Calculated properties

Within DD-PBE0 + transition-state theory with r2SCAN prefactors, vacant O site in amorphous In–Ga–Zn oxide (In:Ga:Zn = 3:1:2) (168-atom sample no. 5) (remark: a learned potential made the glass; not checked against measurements; the highest saddle's energy is only estimated) is found to have a log₁₀ Dq (cm² s⁻¹), q = +2, at 100 °C of -15.4, a log₁₀ Dq (cm² s⁻¹), q = +2, at 200 °C of -12.4, a log₁₀ Dq (cm² s⁻¹), q = +2, at 300 °C of -10.5 and a log₁₀ Dq (cm² s⁻¹), q = +2, at 400 °C of -9.2. nitrogen substituting for oxygen in amorphous indium gallium zinc oxide (In:Ga:Zn = 1:1:2) (at an O site originally bonded to Zn at 1.98 Å, In at 2.11 Å, Zn at 2.13 Å, In at 2.21 Å) was studied in HSE06 (remark: a learned potential made the glass; not checked against measurements, and a related check on crystals missed; the RPA puts such levels lower in energy; one site in one model), where its charge-state transition level (-/+) under the CBM equals 0.86 eV. the reaction SnH2Br2(g) → SnH2Br(g) + Br(g) was studied in B2GP-PLYP-D3(BJ)//ωB97X-D3(BJ) (remark: not checked against measurements), where its bond dissociation energy (BDE) at 0 K equals 3.31 eV. Within HSE06, near-interfacial V_O defect with one N atom added, a-Al2O3 on a-InGaZnO4 (0.6 Å into the amorphous Al2O3 from interface 1) (remark: one site in one model; shallow levels aren't counted; includes a wider rearrangement of the stack) is found to have a lowest-formation-energy charge state with the Fermi level at the valence band edge of amorphous InGaZnO4 of 3 e and a stable defect charge for the Fermi level at the bottom of the conduction band of amorphous InGaZnO4 of -1 e. the reactant complex of the gas-phase ligand exchange WH2Cp2 + Al(CH3)2Cl → WHCp2Cl + AlH(CH3)2 (singlet) was studied in r2SCAN-D4//ωB97X-D3(BJ) (remark: not checked against measurements), where its enthalpy minus the summed enthalpies of the isolated reactants, all at 298 K equals -83.7 kJ mol⁻¹. the gas-phase dissociative ionization e⁻ + CH2SiMe3 → SiMe3⁺ + CH2 + 2 e⁻ (parent molecule: trimethylsilylmethyl radical) was studied in CCSD(T)//ωB97X-D3(BJ) (remark: not checked against measurements), where its thermochemical threshold at 0 K equals 10.60 eV. Within r²SCAN, a Ga atom (bonded to 4 O; 3.42 Å from the defect) at interstitial H (charge +1; as a hydroxyl; nearest metals Zn at 2.4 Å, In at 2.4 Å, Zn at 2.6 Å, Ga at 2.7 Å and Zn at 2.9 Å) in amorphous mixed oxide of indium, gallium and zinc in the atomic proportions 2:2:1 (remark: not checked against measurements; a learned potential made the glass; without the cell's charged background, about 0.2 eV higher per unit of positive charge; with the core hole its sign may differ) is found to have a Ga 1s binding energy shift without final-state effects, relative to the Ga average in the defect-free film of 0.33 eV and a Ga 1s binding energy shift in the initial-state approximation, relative to the same atom without the defect of 0.10 eV. An O vacancy holding two H (charge +1; as H2; the missing O was bonded to 2 In and 1 Ga; nearest metals In at 2.1 Å, Ga at 2.3 Å, In at 3.0 Å, Ga at 3.7 Å and Ga at 3.8 Å) in amorphous InGaZnO4 was studied in HSE06 on r2SCAN geometries (remark: not checked against measurements; a learned potential made the glass; it may ionize in a larger cell; this form is never the stable one in HSE06), where its standard deviation σ of the entire In, Ga and H hyperfine pattern in ESR equals 695.4 mT, its rms EPR linewidth ΔB_rms (whole pattern, In, Ga and H hyperfine structure, top-contributing nucleus left out) equals 21.0 mT and its spin participation ratio (as a fraction of a cell of about 170 atoms) equals 0.022. silicon dioxide (SiO2) in P3121 (α-quartz structure, in shear on (0001) along [-12-10], other stresses relaxed) was studied in RPBE (remark: the structure may change to another form before the highest stress; the indices depend on the axes' setting, which may be turned 180° about c from the usual one; past the first instability in r2SCAN), where its true shear stress τ at γ = 31.5% equals 12.0 GPa. Within HSE06 on r2SCAN+rVV10 geometries, In-Ta co-doped Pbcn Hf0.5Zr0.5O2 (12.5 cat.% In, 12.5 cat.% Ta) (stress-free, one quasi-random Hf12Zr12In4Ta4O64 cell) (remark: not checked against measurements) is found to have an offset of the highest occupied level from that of the polar Pca2_1 phase, aligned at the anions of -0.29 eV and an anion-aligned conduction band edge, with the polar Pca21 phase's conduction band edge as zero of 0.06 eV. The reaction Ru(tmm)(CO)3 → Ru(tmm)(CO)2* + CO* (Ru(tmm)(CO)3 = tricarbonyl(trimethylenemethane)ruthenium) at a full inhibitor layer of butylphosphonic acid (bound by BuPO3H2 → PC4H10O3* + ½ H2; 5.7 per nm²) on bare Ru(0001) (1.57 nm² cell, gas at 10 Pa) was studied in transition-state theory on rev-vdW-DF2//r2SCAN+rVV10 (remark: not checked against measurements; a structure isn't fully relaxed; a surface atom is drawn up, over an unknown barrier; from a constrained structure, not a true saddle; other bonds change too; the reference layer relaxed to a lower form; with estimated vibrations), where its Arrhenius parameter Ea for the rate constant from the adsorbed state at 250 °C equals 5.88 eV, its log k (base 10, k in s⁻¹) for the surface reaction from the adsorbed state at 250 °C equals -44.2 and its log10 of the fraction of impinging molecules that react at 250 °C equals -58.6. An ordered monolayer of the carboxylic acid C3H6O2 (R-COOH → RCOO* + ½ H2, R = ethyl) on Co(0001) (clean surface) (3.81 molecules per nm², 1 per cell) was studied in BEEF-vdW on rev-vdW-DF2 geometries (remark: not checked against measurements; uncertain by about 0.2 μB), where its Δμ_spin of the ferromagnetic slab (coated − uncoated) equals 0.0 μB per molecule. the reaction SiN* → N* + Si* on Rh(111) was studied in rev-vdW-DF2 (remark: not checked against measurements), where its ΔrE for separately adsorbed species equals -0.53 eV. A C atom (bonded to 3 H and Al, and to Mo of the surface) of intact adsorbed AlMe2(OiPr) on bare Mo(110) (coverage 0.89 per nm²) was studied in r2SCAN+rVV10 (remark: at best metastable, as a reacted form is lower), where its smallest bond length d(C–H) equals 1.09 Å, its C-H bond length (max) equals 1.12 Å, its C–Al bond length equals 2.08 Å, its interatomic distance of the C-Mo bond (adsorbate to substrate) equals 2.42 Å and its z − z(top heavy atom of the adsorbate-free surface) equals 2.6 Å. Within rev-vdW-DF2, the (111) surface of ScSi in Cmcm (outer planes as cut: Si/Sc/Sc/Si at depths of 0.0/0.1/0.7/0.9 Å, axes: 4.0 × 9.9 × 3.7 Å) (remark: not checked against measurements) is found to have a work function φ of 4.26 eV. Within r2SCAN+rVV10, the etch step (*O)(*Si)(*SiF)SiF + HF(g) → (*Si)(*SiF)SiF2···*OH (HF adding across the Si-O back bond; O inserted in one of its back bonds) on (2×1) Si(100) with one fluorine atom chemisorbed on each atom of the surface dimers (1.18 nm² cell) (remark: not checked against measurements) is found to have an energy change on adsorption of the intact reactant (negative if bound) of -0.44 eV, an E(product) − E(separated reactants) of 0.23 eV and a reaction energy at the most favourable site found (product relative to separated reactants) of -0.02 eV. Manganese at the indium position in c-indium sesquioxide (on the 24d site with 6 O neighbours at a mean 2.19 Å) was studied in HSE06 (remark: a further charge may be stable; a charge may not be stable; the carriers may be the host's own; this method missed its lab check), where its max. stable charge state q equals 2 e. gaseous TaF5(PMe3) (name: pentafluoro(trimethylphosphine)tantalum) was studied in ωB97M-V//ωB97X-D3(BJ) (remark: not checked against measurements), where its vertical ionization potential equals 10.31 eV, its IP_ad (cation is a complex of weakly interacting fragments) equals 8.75 eV, its adiabatic electron affinity Eea equals 0.64 eV and its vertical detachment energy of the anion equals 1.40 eV. an N vacancy near the interface of pseudomorphic Al0.5Ga0.5N on GaN(0001) (1.0 Å into the Al0.5Ga0.5N from interface 1, the Ga face, (0001), of GaN against Al0.5Ga0.5N, at a site bonded to 1 Al + 3 Ga) was studied in HISS (remark: one site in one model; the same calculation in HSE06 missed its lab check), where its energy of the +3/+1 transition level relative to the valence-band edge of GaN equals 0.91 eV, its energy of the +1/0 transition level relative to the valence-band edge of GaN equals 3.68 eV and its energy of the 0/-1 transition level relative to the valence-band edge of GaN equals 3.84 eV. Mn-for-Al substitution at the (10-10) 180° domain wall of wurtzite-structure AlN (the zigzag inversion boundary IDB*, charge -1, one defect per 93 Å² of wall) was studied in HSE06 on r2SCAN+rVV10 geometries (remark: not checked against measurements; uncorrected for its images' field, which can attract the wall), where its E_bind (defect–wall, positive when attractive) equals 0.046 eV and its absolute value of the defect energy difference between the two domains equals 0.000 eV. Within r2SCAN+rVV10//rev-vdW-DF2, the reaction Ir(Me-amd)(CO)2* → Ir(Me-amd)(CO)* + CO* on Ir(111) (Me-amd: N,N'-dimethylacetamidinate) (remark: this method puts whole depositions too far uphill) is found to have a ΔrE for separately adsorbed species of -0.52 eV. Within PBE0-D3(BJ)/SMD//B3LYP-D4 with no outer waters and a literature proton hydration energy, the aqueous half-reaction [Ce(HO2)3(H2O)4]⁺ + e⁻ ⇌ [Ce(HO2)3(H2O)3] + H2O (ligand, in any protonation state: peroxide) (remark: the same calculation in ωB97M-V/SMD missed its lab check; the method's mean absolute error on like measurements is 0.38 V) is found to have a standard redox potential (vs. SHE) of 0.43 V. the gas-phase reaction e + GaH3(C2H4) → GaH2(C2H4) + H⁺ + 2e was studied in PBE0-D3(BJ)//ωB97X-D3(BJ) (remark: not checked against measurements), where its thermochemical threshold at 0 K equals 16.38 eV. Within CCSD(T)//ωB97X-D3(BJ), the reaction AlH2(NH2)(g) + e⁻ → AlH(NH2)⁺(g) + H(g) + 2e⁻ (remark: not checked against measurements) is found to have a thermochemical threshold at 0 K of 10.52 eV.